DFT results

- Sb2Te3(0001) with a ZrTe(11-20) overlayer: r2SCAN+rVV10 (remark: this method failed a lab check: work of separation) ideal work of separation (W_sep) 0.954 J/m²
- HfN(100) with a CuS(0001) overlayer: r2SCAN+rVV10 ideal work of separation (W_sep) 3.43 J/m², shortest film–substrate distance 2.42 angstrom, Φ(CuS) − Φ(HfN) 1.58 eV
- InP(110) with a BaSnF6(01-12) overlayer: r2SCAN+rVV10 ideal work of separation (W_sep) 0.413 J/m², shortest film–substrate distance 2.30 angstrom, interface dipole potential step ΔV -0.0980 eV
- Cu2CdSiSe4(010) with a SrH2(011) overlayer: r2SCAN+rVV10 ideal work of separation (W_sep) 0.990 J/m², shortest film–substrate distance 1.56 angstrom, interface dipole potential step ΔV -0.681 eV
- BaTe(100) with a Lu2Ti2O7(100) overlayer: r2SCAN+rVV10 ideal work of separation (W_sep) 0.814 J/m², shortest film–substrate distance 2.41 angstrom, interface dipole potential step ΔV 0.0767 eV
- InP(110) with a BaSiO3(001) overlayer: r2SCAN+rVV10 ideal work of separation (W_sep) 0.461 J/m², shortest film–substrate distance 2.18 angstrom, interface dipole potential step ΔV -1.65 eV
- tetragonal ZrO2(101) with a GeS(100) overlayer, lattice match 2: r2SCAN+rVV10 ideal work of separation (W_sep) 0.518 J/m², shortest film–substrate distance 1.98 angstrom, interface dipole potential step ΔV 0.349 eV
- P63/mmc Nb2AlC(0001) on Fddd TiSi2(001), fit 3: r2SCAN+rVV10 ideal work of separation (W_sep) 4.56 J/m², shortest film–substrate distance 2.51 angstrom, Φ(Nb2AlC) − Φ(TiSi2) 1.13 eV
- Bi2O2S(110) with a ZnSb(001) overlayer: r2SCAN+rVV10 ideal work of separation (W_sep) 0.528 J/m², shortest film–substrate distance 1.95 angstrom, interface dipole potential step ΔV 1.39 eV
- Cu2CdSnTe4(101) with a TlBiS2(01-12) overlayer: r2SCAN+rVV10 ideal work of separation (W_sep) 0.551 J/m², shortest film–substrate distance 2.44 angstrom, interface dipole potential step ΔV -0.365 eV
- TiGe2(111) with a Nb3Si(100) overlayer: r2SCAN+rVV10 ideal work of separation (W_sep) 3.38 J/m², shortest film–substrate distance 2.37 angstrom, Φ(Nb3Si) − Φ(TiGe2) -0.632 eV
- AlP(110) with a Pt(110) overlayer: r2SCAN+rVV10 (remark: this method failed a lab check: work of separation) ideal work of separation (W_sep) 3.48 J/m²
- MgRh2O4(110) with a MgO(100) overlayer, lattice match 2: r2SCAN+rVV10 ideal work of separation (W_sep) 1.33 J/m², shortest film–substrate distance 2.08 angstrom, interface dipole potential step ΔV -0.611 eV
- Ra(110) with a K(110) overlayer: r2SCAN+rVV10 ideal work of separation (W_sep) 0.391 J/m², shortest film–substrate distance 4.65 angstrom, Φ(K) − Φ(Ra) 0.112 eV
- Ta2N(10-10) with a MoP(10-10) overlayer: r2SCAN+rVV10 ideal work of separation (W_sep) 3.97 J/m², shortest film–substrate distance 2.43 angstrom, Φ(MoP) − Φ(Ta2N) 1.15 eV
- Lu(0001) with a Co2FeAl(111) overlayer: r2SCAN+rVV10 ideal work of separation (W_sep) 4.26 J/m², shortest film–substrate distance 2.34 angstrom, Φ(Co2FeAl) − Φ(Lu) 0.498 eV
- SrMg(110) with a hexagonal NbN(10-10) overlayer: r2SCAN+rVV10 ideal work of separation (W_sep) 1.97 J/m², shortest film–substrate distance 2.09 angstrom, Φ(NbN) − Φ(SrMg) 2.72 eV
- NbAs2(001) with a LaSe(100) overlayer, lattice match 2: r2SCAN+rVV10 ideal work of separation (W_sep) 2.06 J/m², shortest film–substrate distance 2.88 angstrom, Φ(LaSe) − Φ(NbAs2) -2.78 eV
- hexagonal MoTe2(0001) with a NdN(100) overlayer: r2SCAN+rVV10 ideal work of separation (W_sep) 0.536 J/m², shortest film–substrate distance 3.38 angstrom, interface dipole potential step ΔV -0.877 eV
- Cu(111) on YF3(001) (β-YF3 structure): r2SCAN+rVV10 (remark: this method failed a lab check: a work of adhesion's change between two substrates) separation work 0.620 J/m², work of adhesion (capped at twice the metal surface energy) 0.622 J/m², Young–Dupré contact angle 132 deg
- F-43m SiGe(110) on R-3c InF3(01-12): r2SCAN+rVV10 ideal work of separation (W_sep) 1.28 J/m², shortest film–substrate distance 1.68 angstrom, interface dipole potential step ΔV -0.0267 eV
- Pt3Si(10-1) with a PtIn2(110) overlayer: r2SCAN+rVV10 ideal work of separation (W_sep) 2.48 J/m², shortest film–substrate distance 2.30 angstrom, Φ(PtIn2) − Φ(Pt3Si) -0.751 eV
- SrNb4O6(001) with a Li(110) overlayer: r2SCAN+rVV10 ideal work of separation (W_sep) 1.71 J/m², shortest film–substrate distance 1.87 angstrom, Φ(Li) − Φ(SrNb4O6) 0.257 eV
- NiTiO3(0001) with a ZnPdF6(0001) overlayer: r2SCAN+rVV10 ideal work of separation (W_sep) 1.64 J/m², shortest film–substrate distance 2.03 angstrom, interface dipole potential step ΔV 3.30 eV
- Na4OI2(001) with an AlInAs2(100) [zincblende (110)] overlayer: r2SCAN+rVV10 ideal work of separation (W_sep) 0.190 J/m², shortest film–substrate distance 3.34 angstrom, interface dipole potential step ΔV 0.420 eV
- NaMgF3(001) with an YScO3(001) overlayer, lattice match 2: r2SCAN+rVV10 ideal work of separation (W_sep) 2.03 J/m², shortest film–substrate distance 1.99 angstrom, interface dipole potential step ΔV 0.164 eV
- SrTiO3(110) with a Ba3As2O8(01-12) overlayer: r2SCAN+rVV10 ideal work of separation (W_sep) 1.13 J/m², shortest film–substrate distance 2.40 angstrom, interface dipole potential step ΔV -0.954 eV
- CuInS2(101) with a tetragonal GeO2(110) overlayer: r2SCAN+rVV10 ideal work of separation (W_sep) 1.02 J/m², shortest film–substrate distance 2.21 angstrom, interface dipole potential step ΔV 0.865 eV
- Ti-terminated Ti2AlN(0001) (211 MAX structure) covered by Ag(111): r2SCAN+rVV10 separation work 3.40 J/m², work of adhesion (capped at twice the metal surface energy) 2.48 J/m², Young–Dupré contact angle 0 deg, vertical distance across the interface 2.29 angstrom
- R-3m TlErS2(0001) on Pbam Pb3O4(110): r2SCAN+rVV10 ideal work of separation (W_sep) 0.228 J/m², shortest film–substrate distance 2.95 angstrom, interface dipole potential step ΔV 0.0863 eV
- ThN(111) with an IrGe4(10-11) overlayer: r2SCAN+rVV10 ideal work of separation (W_sep) 3.25 J/m², shortest film–substrate distance 2.88 angstrom, Φ(IrGe4) − Φ(ThN) 0.877 eV
- TiSe(10-10) with an In(110) overlayer: r2SCAN+rVV10 ideal work of separation (W_sep) 0.951 J/m², shortest film–substrate distance 2.96 angstrom, Φ(In) − Φ(TiSe) 0.152 eV